DFT results

formula & system & functional & remark & result \\
\hline
breakup of the free negative ion ZnHCl⁻ into ZnCl⁻ and H fragments & - & ωB97M-V//ωB97X-D3(BJ) & not checked against measurements & energy of dissociation at 0 K 1.52 eV \\
amorphous oxide with a metal composition of In:Ga:Zn = 1:3:2 & Zn atom (neighbours O at 1.97, 1.97, 2.01 and 2.10 Å; nearest metal Ga at 3.11 Å; 3.7 Å from the defect) at an O vacancy holding one H (charge 0; as H on metal; the missing O was bonded to 2 Ga and 1 Zn; nearest metals Zn at 1.4 Å, Ga at 1.9 Å, Ga at 2.3 Å, Zn at 3.1 Å and Zn at 3.7 Å) & r2SCAN & not checked against measurements; a learned potential made the glass; the isotropic part lacks core polarization; this form is never the stable one in HSE06 & a$_{iso}$(⁶⁷Zn) 13.1 MHz; ⁶⁷Zn hyperfine principal value (smallest in magnitude) 12.0 MHz; ⁶⁷Zn hyperfine coupling A$_{yy}$ (intermediate-magnitude principal value) 12.2 MHz; ⁶⁷Zn hyperfine principal value (largest in magnitude) 15.1 MHz \\
O at the Rh(111)‖3C-SiC(111) coincidence interface, SiC being Si-terminated & on the most strongly compressed Rh site, 0.75 nm²/solute, 4:3 matched surface cells, rotated 30°, SiC strained by 0.7%/0.7% & r2SCAN & not checked against measurements; an idealized interface, with no sites tried inside the SiC & solute binding energy relative to an interstitial site in bulk Rh, negative if bound -0.07 eV \\
hydroxylated wurtzite ZnO(0001), with 5.6 bridging OH per nm², after adsorbing 0.9 HCl per nm² & 1.08 nm² cell & r2SCAN+rVV10 & a rebuilt layer, which a real surface needn't reach; from a provisional projection; the polar slab has an unscreened field & ICOHP_avg,before of retained Zn–O back bonds for surface Zn that ends up bonded to 1 added Cl -1.90 eV; mean ICOHP of remaining zinc–oxygen back bonds after the modification at surface Zn attached to 1 added Cl -1.86 eV \\
gas-phase reaction SnH3(hmds) → SnH2 + SiMe3(NHSiMe3) & hmds: bis(trimethylsilyl)amido & transition-state theory on ωB97M-V//PBE0-D3(BJ) & not checked against measurements & base-10 logarithm of the high-pressure limiting rate constant (in s⁻¹) at 200 °C -9.6; base-10 logarithm of the high-pressure limiting rate constant (in s⁻¹) at 300 °C -5.6; base-10 logarithm of the high-pressure limiting rate constant (in s⁻¹) at 400 °C -2.8 \\
zincblende zinc telluride & Cr dopant on a Zn site (Cr$_{Zn}$), atoms exchanged with reservoirs of the pure elements & HSE06 & a hybrid suits this metal reservoir poorly; not checked against measurements & formation energy (E$_F$ = E$_g$/2) 0.88 eV; favored charge state for the Fermi level at the gap center 0.00 e; formation energy (charge +1, Fermi level at VBM) 0.80 eV; formation energy (charge 0, Fermi level at VBM) 0.88 eV; formation energy (charge -1, Fermi level at VBM) 2.16 eV \\
adsorbate-free Ru(0001) & C atom (bonded to 3 H and C) of intact adsorbed Pt(MeCp)Me3, adsorbate coverage of 0.99 per nm² & PBEsol ΔSCF on r2SCAN+rVV10 geometries & not checked against measurements; partly dissociated, with a bond stretched by over 18%; at best metastable, as a reacted form is lower & core-level C 1s binding-energy shift (relative to C bonded to 3 H and C in gaseous Pt(MeCp)Me3, after adding the adsorbate-free surface's work function) -0.72 eV \\
α-quartz silicon dioxide & Sn-vacancy pair (Sn$_{Si}$–V$_{Si}$), charge state 0 & r2SCAN & such values missed their lab check & initial-state O 1s core-level shift ΔE$_B$ with respect to the perfect crystal for the atom at 3.1 Å from the defect centre -0.57 eV; initial-state Si 2p ΔBE referenced to the defect-free host (1 atom, distance to defect center 3.3 Å, algebraic minimum over 2 nonequivalent sites at that distance) -0.06 eV; initial-state Si 2p core-level shift (CLS, binding-energy scale) from pristine bulk for one atom in the shell 3.3 Å from the defect center, higher in value of the shell's 2 site classes 0.45 eV; initial-state O 1s core-level binding energy shift relative to pristine bulk for an atom 3.6 Å from the defect center (3rd highest value among 3 inequivalent site types at that distance) 0.14 eV; initial-state O 1s core-level binding energy shift relative to the pristine crystal for an atom 3.6 Å from the defect center (2nd highest value among 3 inequivalent site types at that distance) 0.20 eV; initial-state O 1s core-level binding-energy shift relative to the perfect crystal (single atom 3.6 Å from the defect center, highest value among 3 inequivalent sites at that distance) 0.27 eV \\
gaseous Pt(PMe3) & name: (trimethylphosphine)platinum & PBE0-D3(BJ)//ωB97X-D3(BJ) & not checked against measurements & vertical ionisation energy (VIE) 7.02 eV; IP_ad 6.82 eV \\
α-tantalum metal & Al on a lattice site (Al$_{Ta}$) & RPBE & the same calculation in PBEsol missed its lab check & one third of the trace of the isotropic elastic dipole tensor, Tr(P)/3 (positive if the defect expands the lattice) -2.4 eV \\
intermediate of the gas-phase ligand exchange RuCp2 + AlCl3 → RuCpCl + AlCpCl2 & 2S+1 = 1, both reactant-side and product-side bonds present & ωB97X-D3(BJ) & - & r_Ru–C (bond cleaved in the reaction) 2.32 Å; Mayer bond order for the ruthenium–carbon bond that undergoes cleavage in the reaction 0.85; r_Al–Cl (bond cleaved in the reaction) 2.19 Å; Mayer bond order for the aluminum–chlorine bond that undergoes cleavage in the reaction 0.78; r(Ru–Cl) for the bond made in the reaction 2.45 Å; Ru–Cl Mayer BO (bond made in the reaction) 0.49 \\
MeNH2 adsorbed on hydroxylated monoclinic HfO2(-111), with 2.3 terminal OH and 2.3 bridging OH per nm² & molecularly adsorbed at 0.76 per nm² & r2SCAN+rVV10 & - & sum of the net atomic Bader charges over the adsorbate 0.07 e; vacuum energy level shift on adsorption -0.45 eV \\
the reaction C2H5* → CH3* + CH2* on W(110) & - & harmonic transition-state theory on rev-vdW-DF2 & this method missed its lab check on barriers & log10(k$_1$/s⁻¹), forward step, T = 200 °C 2.4; log10(k$_1$/s⁻¹), forward step, T = 300 °C 4.4; log10(k$_1$/s⁻¹), forward step, T = 400 °C 5.9; log₁₀(k_−1/s⁻¹), reverse step, per site with θ = 1 for each reacting adsorbate, T = 300 °C -2.3 \\
Rh self-diffusion in bulk fcc Rh & - & RPBE & the same calculation in r2SCAN missed its lab check & migration barrier of the Rh vacancy 1.74 eV; migration barrier of the Rh self-interstitial 0.20 eV \\
reaction cyclo[C(CH2CH3)CH2CH2CHCH]* → EtCpH* + H* on Ni/Si-terminated NiSi(010) (axes b < a < c) & EtCpH: 1-ethylcyclopentadiene & rev-vdW-DF2 & - & C-H bond length in the transition state (breaking bond) 1.46 Å; absolute value of the transition-state imaginary frequency, frozen slab 792 cm^-1; Q$_{ads}$^TS (Bader, net) -1.26 e; change in forward activation energy on including zero-point energy -0.14 eV \\
Si$_{0.5}$Ge$_{0.5}$(100)-p(2×2) (bare surface, buckled dimers) & reaction AsH3 → AsH2* + H*, at a gas pressure of 10 Pa, in a 1.22 nm² simulation cell & transition-state theory on optB88-vdW//r2SCAN+rVV10 & r2SCAN+rVV10 missed its lab check on sticking probabilities; a lower path may exist; one random arrangement of the alloy & Arrhenius activation energy of the surface reaction starting from the adsorbed state at 250 °C 0.26 eV; log10 of the forward rate constant from the adsorbed state (s⁻¹) at 250 °C 10.0; log10 of the backward rate constant (s⁻¹) at 250 °C 2.7; log10 of the forward turnover frequency in s⁻¹ at 250 °C, neglecting the reverse reaction 4.4 \\